DFT results

When At3 Ca1 Cs1 (P6_3/mmc) is calculated with PET-MAD-S 1.6 (machine-learned potential), the atomic volume is 50.5 Å³/atom. When zinc-blende SiGe ((110) plane strained biaxially by +2%) is calculated with Tersoff (force field), the atomic volume is 21.9 Å³/atom. We ran r2SCAN on ScAl2N3 (P-6m2) (+0.75% uniaxial strain along [1-100]) and found that its atomic volume is 11.1 Å³/atom. We ran PBEsol on IrB (P4/nmm) and found that its atomic volume is 10.5 Å³/atom. We ran r2SCAN on the magnesium zinc selenide Mg2Zn5Se7 (R3m) and found that its atomic volume is 23.7 Å³/atom. When NbTa2Ru3 intermetallic (Cmmm) is calculated with HSE06, the atomic volume is 15.8 Å³/atom. When As2 Ba1 O11 Ta2 (R-3m) ((11-20) plane strained biaxially by -1.2%) is calculated with r2SCAN, the atomic volume is 15.3 Å³/atom. When PdNi5 intermetallic (Cmmm) is calculated with r2SCAN, the atomic volume is 11.3 Å³/atom.